According to r2SCAN meta-GGA, PaB12 (P63/mmc) has a magnetic moment per atom of 0.00 μB per atom.